* CCHO(a) → CCO(a) + H(a) on the Mo(321) facet: harmonic transition-state theory on r2SCAN+rVV10//rev-vdW-DF2 (remark: the same calculation in rev-vdW-DF2 missed its lab check on barriers) log10 of the forward rate constant in s⁻¹ at 200 °C 5.7, log10 of the forward rate constant in s⁻¹ at 300 °C 7.0, log10 of the forward rate constant in s⁻¹ at 400 °C 8.0, log10(k$_{rev}$/s⁻¹) at 300 °C, per site at unit coverages 4.5
* TiO$_2$ (amorphous), one He atom: r2SCAN on r2SCAN+rVV10 geometries (remark: not checked against measurements; a learned potential made the glass) binding energy at the deepest site in the host (free gas as zero, negative if bound, median across 5 cells) 0.19 eV
* reaction Ti(CH3CH(CH3)O)(CH3C(CH3)O)* → Ti(CH3CH(CH3)O)* + CH3C(CH3)O* on Al-terminated Al3Ti(110): harmonic transition-state theory on rev-vdW-DF2 (remark: this method missed its lab check on barriers; the program warned about an electronic state; the saddle has no imaginary mode on a rigid slab) log10 of the forward rate constant in s⁻¹ at 200 °C -1.7, log10 of the forward rate constant in s⁻¹ at 300 °C 0.9, log10 of the forward rate constant in s⁻¹ at 400 °C 2.6
* InAl$_7$N$_8$ [Cm], Be-for-In substitution (BeIn), an ordered alloy, with the pure elements as reservoirs: DFT-HSE06 (remark: not checked against measurements) formation energy with the Fermi level at midgap -1.67 eV, q minimizing the formation energy E$_f$(q) at E$_F$ = E$_g$/2 above the VBM -1 e, formation energy in the 0 charge state with the Fermi level at the valence band maximum -0.43 eV, formation energy in the -1 charge state with the Fermi level at the valence band maximum 0.60 eV
* bare RuO2(110), surface Ru atom (bonded to 5 O; 1.4 Å below the surface's top heavy atom; one of 6 alike): r2SCAN ΔSCF on r2SCAN+rVV10 geometries Ru 3d5/2 relative binding energy (substrate line set to zero) -0.30 eV, Ru 3d5/2 XPS shift due to initial-state effects, measured from the substrate's own peak -0.28 eV, final-state component of the Ru 3d5/2 CLS (referenced to the substrate line) -0.02 eV
* rhombohedral barium titanate [R3m], As-for-O substitution (AsO), in the growth that favours it most, with chemical potentials relative to the elements of -0.18 eV for As and -4.18 eV for O: r2SCAN with HSE06 band edges (remark: an unsure finite-size correction; not checked against measurements) formation energy in the +5 charge state with the Fermi level at the valence band maximum -6.36 eV
* IGZO (InGaZnO$_4$) [P2/m], O-Si pair ($\mathrm{O_{i}}$–$\mathrm{Si_{Ga}}$), Ga and Zn ordered in rows, charge +1, C1 but nearly Cs symmetry, local vibrational mode: the 2nd highest of 4, mainly a stretch of O-Si: DFT-r2SCAN (remark: its lab check passed, but had no case like this) ω$_{harm}$ 799 cm-1, harmonic frequency with the defect's ²⁸Si replaced by ³⁰Si 788 cm-1, ω$_{harm}$ (¹⁶O→¹⁸O, one O at 1.69 Å from defect Si) 786 cm-1
* the gas-phase dissociative ionization e⁻ + Mo(CO)3(PH3) → Mo(CO)2(PH3)⁺ + CO + 2 e⁻: PBE0-D3(BJ)//ωB97X-D3(BJ) (remark: not checked against measurements; a ground state's spin is unsure) thermochemical reaction threshold ΔE(0 K) 9.19 eV
* silicon dangling bond with two Si neighbors and one O neighbor, near the interface between Si(001) and SiO$_2$, 1.2 Å into the Si from interface 1, total charge 0, reaction: Si• + HF → Si-F + H: r2SCAN+rVV10 (remark: one path at one site in one model; the released atom ends up bonded, not free; more than one step, with one saddle converged; not checked against measurements) forward activation energy 0.86 eV, reverse energy barrier 1.90 eV
* polar orthorhombic (Pca21) Hf0.5Zr0.5O2 with Gd on 3.12% of the cation sites, Ga on 3.12% of the cation sites and compensating vacancies on 1.56% of the O sites, stress-free, one quasi-random Hf15Zr15GdGaO63 cell: DFT (LDA) (remark: not checked against measurements) Hill-averaged bulk modulus 226 GPa, shear modulus G (VRH) 100 GPa
* interstitial F at the Σ5 symmetric tilt grain boundary (210)[001] in Al$_3$Sc with the L12 (Cu3Au) structure, most stable site, one solute atom per 1.12 nm²: DFT-r2SCAN nearest Al neighbor distance of the F solute 1.88 angstrom, nearest Sc neighbor distance of the F solute 2.24 angstrom, Voronoi cell volume of the F solute 15.8 Å^3
* diamond cubic silicon [Fd$\bar{3}$m], H-Au pair ($\mathrm{H_{i}}$–$\mathrm{Au_{Si}}$), net spin 1 μB at charge +1 and 2 μB at charge 0: DFT-r2SCAN (remark: the spin is unsure) offset ΔQ of the potential energy curve minima for charge states +1 and 0 1.09 amu^½ Å, largest atom displacement on changing charge state, +1/0 0.06 angstrom
* Co substituting for Al at the (101)[010] symmetric tilt grain boundary in θ-CuAl2, 1.08 solute atoms per nm²: RPBE (remark: not checked against measurements; a lower structure of the clean boundary exists) most-stable-site segregation energy, bulk CuAl$_2$ same-site reference, negative when bound -0.94 eV
* aluminum (Al) [Fm$\bar{3}$m], exchange of a solute Cr atom with a neighboring Al vacancy, 2.83 Å jump with fractional vector 0, 0.5, 0.5: r2SCAN + a wind-force scattering model (remark: this method missed its lab check; the functionals differ widely) electron-wind coefficient K = Z*$_{wind}$ ρ for current along the jump (negative for a push along the electron flow) -302 μΩ·cm
* fcc Cu(111) / 3 atomic planes of Ta-terminated WC-type TaN(0001) / fcc Cu(111) junction, listed from the bottom up, matched at 4:3:4 surface cells, strained by up to 0.4%, each crystal's close-packed rows turned from the last one's by 30° then 30°, the two leads twinned: LAK + Landauer transport (remark: the same calculation in r2SCAN missed its lab check on sharp joins of pure metals; an idealized interface) Sharvin-corrected specific resistance 2.14 fΩ m², electron reflection coefficient R (mean) 70.5 %, area-normalized Landauer conductance 0.3298 ×10¹⁵ S/m²
* amorphous HfO$_2$ with 6.7 OH/nm², reaction O-[C5H13O2Si]* + Hf(OtBu)4 → O-Hf(OtBu)3* + [C5H13O2Si]OtBu* (Hf(OtBu)4 = tetrakis(tert-butoxo)hafnium) at a full inhibitor layer of trimethoxy(propyl)silane (bound by Si(nPr)(OMe)3 + H* → SiC5H13O2* + CH4O; 2.5 per nm²), less one molecule per cell,, 1.19 nm² cell: HSE06-D3(BJ)//r2SCAN+rVV10 (remark: not checked against measurements; one patch of a glass that a learned potential made) energy of the adsorbed products relative to the separated reactants 0.53 eV
* the reaction SiFCH3* → CH3* + SiF* on Ir(111): r2SCAN+rVV10//rev-vdW-DF2 (remark: the same calculation in rev-vdW-DF2 missed its lab check) forward activation barrier from the adsorbed reactant 0.29 eV
* gaseous GaMe3(PMe3), name: trimethyl(trimethylphosphine)gallium: PBE0-D3(BJ)//ωB97X-D3(BJ) (remark: not checked against measurements) vertical ionization potential 8.31 eV, IE_ad 7.33 eV
* gaseous Sn(vinyl)4, name: tetravinyltin: binary-encounter-Bethe (BEB) theory on Hartree-Fock orbitals with an ωB97M-V threshold (remark: not checked against measurements) total electron-impact ionization cross section at 70 eV 23.4 Å², total electron-impact ionization cross section at 100 eV 22.4 Å², total electron-impact ionization cross section at 200 eV 17.4 Å², total electron-impact ionization cross section at 500 eV 9.99 Å², total electron-impact ionization cross section at 1000 eV 6.01 Å²
* electron-attachment-induced fragmentation of gaseous Al(SiH$_3$) into SiH$_3$⁻ and a neutral aluminum atom: CCSD(T)//ωB97X-D3(BJ) (remark: not checked against measurements) thermochemical reaction threshold ΔE(0 K) 1.05 eV
* amorphous Si$_3$N$_4$, surface groups: 4.3 NH$_2$/nm² + 4.3 NH/nm², reaction PH2(tBu) → C4H10P* + H* (by P-H scission, with the H going to the surface's N, opening one of the surface's Si-N bonds; PH2(tBu) = (tert-butyl)phosphine), 1.16 nm² cell, gas at 10 Pa: transition-state theory on HSE06-D3(BJ)//r2SCAN+rVV10 (remark: r2SCAN+rVV10 missed its lab check on sticking probabilities; its edge-sharing tetrahedra may be unusually reactive; one patch of a glass that a learned potential made; the product can fall back, so it assumes a further step that takes 1 s; the slab has a lower form) log10(r$_{net}$ / s⁻¹) per site at 150 °C, competing reactions neglected -17.4, log10(r$_{net}$ / s⁻¹) per site at 250 °C, competing reactions neglected -16.7, log10(r$_{net}$ / s⁻¹) per site at 350 °C, competing reactions neglected -16.2, log10(r$_{net}$ / s⁻¹) per site at 450 °C, competing reactions neglected -15.8
* tetragonal (P42/nmc) ZrO2 with Gd on 12.5% of the cation sites, Ge on 6.25% of the cation sites and compensating vacancies on 3.12% of the O sites, stress-free, one quasi-random Zr26Gd4Ge2O62 cell: r2SCAN+rVV10 (remark: the tetragonal cell is distorted, and is tetragonal only on average) calculated density 6.311 g/cc, effective frequency of the polar phonons 256 cm-1
* wurtzite aluminum nitride, vacancy-O pair (VN–ON), charge -1, spin 1/2, about Cs symmetry, nucleus: Al with 4 N at 1.86 to 1.90 Å, 5.2 Å from the atom with the most spin, mean of 2 alike: DFT-HSE06 (remark: the isotropic part lacks core polarization) aluminum-27 A-tensor principal value closest to zero 23.9 MHz, aluminum-27 A-tensor principal value ranked second by magnitude 24.0 MHz, largest-magnitude principal component of A(²⁷Al) 28.9 MHz
* isolated system of one neutral neon atom and one neutral hafnium atom, lowest electronic state found, classical scattering by the repulsive part of the potential, by centre-of-mass energy: scalar-relativistic MP2 (remark: not checked against measurements; less sure, as one determinant describes the pair poorly) diffusion cross-section Q⁽¹⁾ at E = 100 eV 3.24 Å², diffusion cross-section Q⁽¹⁾ at E = 300 eV 1.92 Å², diffusion cross-section Q⁽¹⁾ at E = 1000 eV 1.01 Å², diffusion cross-section Q⁽¹⁾ at E = 3000 eV 0.503 Å²